{"compound": "elementary step Mo(H₂O)N* → MoN* + H₂O* on the Mo/N termination of β-Mo₂N(001)", "method": "harmonic transition-state theory on r2SCAN+rVV10//rev-vdW-DF2", "remark": "the same calculation in rev-vdW-DF2 missed its lab check on barriers", "base-10 logarithm of the forward reaction rate constant in s⁻¹ at 200 °C": 5.8, "base-10 logarithm of the forward reaction rate constant in s⁻¹ at 300 °C": 7.0, "base-10 logarithm of the forward reaction rate constant in s⁻¹ at 400 °C": 7.8, "log10 of the reverse reaction rate per site in s⁻¹ at unit coverages and 300 °C": 10.4}
{"compound": "amorphous SiO₂ network", "system": "one N2 molecule, transition state at a single cell's bottleneck: centre to nearest atom of the empty glass 2.58 Å, ring composition 9 Si and 9 O, shortest guest–glass separation N···O 2.75 Å", "method": "r2SCAN+rVV10", "remark": "a learned potential made the glass", "net AIM charge on the molecule [e]": -0.01, "bond distance within the molecule [Å]": 1.112, "maximum atomic displacement of the glass [Å]": 0.23, "host strain energy [eV]": 0.07}
{"compound": "gas-phase reaction Hdmpd → dmpd + H", "system": "Hdmpd: 2,4-dimethyl-1,3-pentadiene, dmpd: 2,4-dimethylpentadienyl", "method": "a collision-limit estimate on ωB97M(2)//PBE0-D3(BJ) with Lindemann falloff", "remark": "not checked against measurements", "decadic logarithm of the maximum rate coefficient in s⁻¹ at 300 °C in 100 Pa of N₂": -16.3}
{"compound": "clean Mo(110)", "system": "trimethylindium adsorbed on a full inhibitor layer of aniline (bound by aniline → C6H6N* + ½ H2; 2.6 per nm²), 1.54 nm² supercell", "method": "rev-vdW-DF2//r2SCAN+rVV10", "remark": "not checked against measurements; its electronic state is in doubt", "energy of molecular adsorption, with negative values meaning bound [eV]": -0.66}
{"compound": "pair of neutral W and Pb atoms in vacuum", "system": "lowest electronic state found, head-on collision, vs. center-of-mass energy", "method": "scalar-relativistic MP2", "remark": "not checked against measurements; lacks spin-orbit coupling, which matters here; less sure, as one determinant describes the pair poorly", "r_min at 1 eV [Å]": 2.086, "r_min at 3 eV [Å]": 2.003, "r_min at 10 eV [Å]": 1.816}
{"compound": "4H-carborundum", "system": "F-vacancy pair (F_C–V_C), 4H polytype, charge 0, spin 1/2, on the quasi-cubic site of C and the quasi-cubic site of C, about C1 symmetry, nucleus: C with 4 Si at 1.86 to 1.89 Å, 4.57 Å from the atom with the most spin", "method": "DD-PBE0 on HSE06 geometries", "isotropic HFCC for ¹³C [MHz]": 25.7, "dipolar ¹³C hyperfine coupling constant T (A∥ = a_iso + 2T) [MHz]": 0.78, "site spin magnetisation (Voronoi-cell integration) [electrons]": 0.012}
{"compound": "amorphous InGaZnO4 (cooled at 270 K/ps)", "system": "Zn atom (bonded to 4 O; 3.41 Å from the defect) at interstitial H (charge +1; as a hydroxyl; nearest metals Ga at 2.4 Å, Zn at 2.5 Å, Zn at 2.6 Å, In at 2.9 Å and Zn at 2.9 Å)", "method": "LAK on r2SCAN geometries", "remark": "such values missed their lab check; a learned potential made the glass; includes a lasting rearrangement of the glass", "⁶⁷Zn quadrupolar coupling constant C_Q [MHz]": -14.3}
{"compound": "ligand dissociation step *Al(N(CH₃)₂)3 → *Al(N(CH₃)₂)2 + *N(CH₃)₂ over the Al–Rh-terminated RhAl (110) facet", "method": "r2SCAN+rVV10//rev-vdW-DF2", "remark": "the same calculation in rev-vdW-DF2 missed its lab check", "activation energy from the adsorbed reactant [eV]": 0.61, "energy of the activated complex relative to the reactant in the gas phase [eV]": -2.29}
{"compound": "gas-phase dissociation GeMe(NH2)2 → Ge(NH2)2 + CH3", "method": "CCSD(T)//ωB97X-D3(BJ)", "remark": "not checked against measurements", "bond strength (BDE, 0 K) [eV]": 1.01}
{"compound": "monoclinic hafnium(IV) oxide", "system": "Si-N pair (Si_Hf–Nᵢ), defect charge -1, O site with CN = 4, host d(O–Hf) = 2.14–2.25 Å", "method": "r2SCAN", "remark": "such values missed their lab check", "initial-state O 1s core-level shift ΔEB with respect to the perfect crystal for the atom at 3.6 Å from the defect centre [eV]": -0.27, "initial-state O 1s core-level binding-energy shift relative to the perfect crystal (single atom 3.7 Å from the defect center, lower value of the 2 inequivalent sites at that distance) [eV]": -0.41, "initial-state O 1s core-level shift (CLS, binding-energy scale) from pristine bulk for one atom in the shell 3.7 Å from the defect center, higher in value of the shell's 2 site classes [eV]": -0.14}
{"compound": "otherwise clean (001) surface of GaAs in the β2(2×4) structure", "system": "reaction Cl* → Cl(g) (desorption of a radical) at a surface As atom, a neighbouring As bears nothing, the dimer is a top one, 2.55 nm² cell", "method": "HSE06-D3(BJ)//r2SCAN+rVV10", "remark": "not checked against measurements", "desorption energy, ΔE_des [eV]": 1.88}
{"compound": "β-gallium sesquioxide", "space_group": "C2/m, No. 12", "system": "interstitial H (Hᵢ), charge +1, Cs symmetry, local vibrational mode: the highest of 3, mainly a stretch of O-H", "method": "HSE06 at r2SCAN's lattice", "remark": "rough, as the stretch pulls hard on its neighbours", "harm. freq. [1/cm]": 2148}
{"compound": "outward diffusion of O at the Si-terminated IrSi(011) surface", "system": "axes b < a < c, 1.3 O atoms/nm², from its most stable site up to 2.15 Å deep to that on the surface", "method": "RPBE on rescaled rev-vdW-DF2 geometries", "remark": "not checked against measurements", "overall energy barrier without zero-point correction [eV]": 0.82}
{"compound": "α-aluminium trifluoride", "system": "Sb on the Al site (Sb_Al)", "method": "HSE06", "minimum Sb–F interatomic distance in charge state -2 [Å]": 2.02, "displacement of Sb from the lattice site in charge state -2 [Å]": 0.91, "minimum Sb–F interatomic distance in charge state -3 [Å]": 2.04, "displacement of Sb from the lattice site in charge state -3 [Å]": 1.23}
{"compound": "O at the Se position paired with a vacancy of Se across the layer in a free-standing 2H-MoSe₂ monolayer", "method": "HSE06", "remark": "such values missed their lab check", "E(+1/0) - E_VBM [eV]": -0.01, "E_CBM - E(+1/0) [eV]": 1.99, "ε(+1/0) − E_vac [eV]": -5.73, "E(0/-1) - E_VBM [eV]": 1.50, "E_CBM - E(0/-1) [eV]": 0.48, "ε(0/-1) − E_vac [eV]": -4.22}
{"compound": "the gas-phase dissociative electron attachment e⁻ + TiCl(OEt) → Ti(OEt)⁻ + Cl", "method": "CCSD(T)//ωB97X-D3(BJ)", "remark": "not checked against measurements", "thermodynamic threshold energy at 0 K [eV]": 4.56}
{"compound": "extra aluminum atom in a bond-switched, ordinary-density glassy SiO₂ model", "system": "charge q = 0, average of all cells", "method": "r2SCAN", "remark": "the glass is a bond-switching model", "atoms-in-molecules charge of Al at the migration TS [e]": 1.80, "M_tot (migration transition state) [μ_B]": 1, "shortest interatomic distance to Al at the migration transition state [Å]": 1.71, "elastic strain energy of the glass network at the migration transition state [eV]": 8.29}
{"compound": "gas-phase reaction Si(OH)(OtBu)3 → Si(OH)(OtBu)2 + OtBu", "method": "a collision-limit estimate on ωB97M-V//PBE0-D3(BJ)", "remark": "not checked against measurements", "log10 of the upper limit to the high-pressure-limit rate constant (s⁻¹) at 200 °C": -37.9, "log10 of the upper limit to the high-pressure-limit rate constant (s⁻¹) at 300 °C": -27.5, "log10 of the upper limit to the high-pressure-limit rate constant (s⁻¹) at 400 °C": -20.3}
{"compound": "polar Pca2₁ ZrO₂ with cation-site fractions of 6.25% Al and 6.25% Ta", "system": "cell relaxed to zero stress, single Zr₂₈Al₂Ta₂O₆₄ SQS, all units switched together via the tetragonal structure", "method": "r2SCAN", "remark": "the same calculation in r2SCAN+rVV10 missed its lab check; real films switch at far lower fields", "intrinsic coercive field from the maximum slope of the switching path, forward [MV/cm]": 7.0, "intrinsic coercive field from the maximum slope of the switching path, backward [MV/cm]": 7.5}
{"compound": "Ge DB (Si3≡Ge•) near the relaxed-Si₀.₇₅Ge₀.₂₅(001)/SiO₂ interface", "system": "0.5 Å into the Si0.75Ge0.25 from interface 2, total charge +1, reaction: Ge-H + H in a bond of the channel → bare Ge + H2", "method": "r2SCAN + harmonic transition-state theory", "remark": "one path at one site in one model; only H's modes are counted; no tunnelling; the same calculation in HSE06 missed its lab check", "hydrogen-to-deuterium isotope effect on the backward reaction rate at 125 °C": 2.5, "hydrogen-to-deuterium isotope effect on the backward reaction rate at 400 °C": 2.2}
{"compound": "gaseous BH2", "system": "name: boron dihydride", "method": "ωB97X-D3(BJ)", "ω_1 (harmonic, 3 modes in ascending order) [1/cm]": 998, "ω_2 (harmonic, 3 modes in ascending order) [1/cm]": 2593, "ω_3 (harmonic, 3 modes in ascending order) [1/cm]": 2760}
{"compound": "SiMe4 adsorbed on bare Ni(111)", "system": "1.20 intact molecules per nm²", "method": "r2SCAN+rVV10", "shortest nonbonded distance from H of the adsorbed species to Ni of the substrate surface [Å]": 2.33, "largest Δd(C-H) on adsorption [Å]": 0.010}
{"compound": "amorphous In-Ga oxide (In:Ga = 1:2)", "system": "O atom (bonded to 4 Ga at 1.89 to 2.29 Å), defect-free, quenched sample 1", "method": "r2SCAN", "remark": "such values missed their lab check; a learned potential made the glass", "NQCC C_Q for ¹⁷O [MHz]": 2.99, "quadrupole asymmetry parameter η": 0.60}
{"compound": "layer of O adatoms on the Si-terminated (101̄1) surface of hexagonal MoSi₂", "system": "surface cell area 1.07 nm²", "method": "optB88-vdW//rev-vdW-DF2", "remark": "not checked against measurements", "average formation energy per adsorbate at a coverage of 0.9 nm⁻², relative to gas-phase O₂ [eV]": -3.49}
{"compound": "NiAl(110) slab with one Pt atom substituted at the Ni site 2.1 Å below its Al/Ni-terminated surface", "method": "RPBE on rescaled rev-vdW-DF2 geometries", "remark": "the same calculation in rev-vdW-DF2 missed its lab check on pure metals", "formation energy of substitutional Pt on the Ni site, referenced to solid Pt and ferromagnetic solid Ni [eV]": -0.63, "impurity segregation energy, E(this site) − E(same site type 4.2 Å deep) [eV]": -0.10}
{"compound": "gas-phase reaction CrO → Cr + O", "method": "a collision-limit estimate on CCSD(T)//PBE0-D3(BJ)", "remark": "not checked against measurements; a large T1 diagnostic", "log10 of the upper limit to the high-pressure-limit rate constant (s⁻¹) at 200 °C": -34.8, "log10 of the upper limit to the high-pressure-limit rate constant (s⁻¹) at 300 °C": -26.1, "log10 of the upper limit to the high-pressure-limit rate constant (s⁻¹) at 400 °C": -19.9}
{"compound": "gas-phase ion-pair formation e⁻ + Sr(C5Me5) → Sr⁺ + C5Me5⁻ + e⁻", "method": "ωB97M-V//ωB97X-D3(BJ)", "remark": "not checked against measurements", "thermodynamic threshold energy at 0 K [eV]": 6.95}
{"compound": "aqueous conversion of [Ag(C6H5N3)(H2O)3]⁺ (tetrahedral, singlet, ligand bound by 1 ring N, protonated at ring N) to [Ag(C6H5N3)(H2O)2]⁺ (T-shaped, singlet, ligand bound by 1 ring N, protonated at ring N)", "system": "balanced by liquid water; ligand, in any protonation state: benzotriazole", "method": "ωB97M-V/SMD//B3LYP-D4 with 12 explicit outer waters and a learned potential's vibrations", "remark": "not checked against measurements; unsure by about 10 kJ/mol", "standard Gibbs energy change (ΔG°, 25 °C) [kJ mol⁻¹]": 5.0}
{"compound": "Ta(CH₃O)₃* → Ta(CH₃O)₂* + CH₃O* on TaN(101̄1) (ε phase, N-term.)", "method": "RPBE//rev-vdW-DF2", "remark": "this method puts whole depositions too far uphill", "energy change of the surface reaction, each species adsorbed on its own [eV]": -0.51}
{"compound": "C15 Al₂Ca", "system": "structure optimized with r2SCAN", "method": "r2SCAN", "average Fermi velocity [×10⁵ m/s]": 8.63}
{"compound": "the reaction Ti(NH2)CpCl3* → Ti(NH2)CpCl2* + Cl* on N/Ti-terminated TiN(100)", "method": "optB88-vdW//rev-vdW-DF2", "remark": "this method puts whole depositions too far uphill", "energy change of the surface reaction, each species adsorbed on its own [eV]": -0.09}
{"compound": "wurtzite GaN", "space_group": "P63mc", "system": "interstitial N, charge 0, spin 1/2, about Cs symmetry, nucleus: N with 1 N at 1.34 Å and 2 Ga at 1.88 to 1.90 Å, part of the defect and with the most spin", "method": "HSE06", "p-orbital spin population in the atom's PAW sphere [electrons]": 0.414}